Computed values

transition-state theory on r2SCAN+rVV10 (no better than guessing on published processes) run on Si0.5Ge0.5(100), with OH on each dimer's Si and H on its Ge, on alternate sides of the row versus amorphous SiO2 with 4.1 OH per nm², initial uptake of Mo(CO)6 with no inhibitor, precursor at 10 Pa (remark: this method missed its lab check on sticking probabilities; first steps on ideal surfaces, not a film's selectivity; one patch of a glass that a learned potential made; the slab has a lower form; this approach missed its lab check on selectivity) finished: log10 of the uptake rate on hydroxylated SiGe over that on SiO2 (150 °C) = -3.5, log10 of the uptake rate on hydroxylated SiGe over that on SiO2 (250 °C) = -2.8, log10 of the uptake rate on hydroxylated SiGe over that on SiO2 (350 °C) = -2.4